Calculated properties

compound  symmetry  theory  result
C₁₈H₁₂O₁₄Yb₂  P1̄  r2SCAN+rVV10  hole mass (at 14° from [11−1]) 18 m_e; hole mass (at 13° from [1−10]) 21 m_e
MgRhAuZn  F4̄3m  r²SCAN  volume 15 Å³ per atom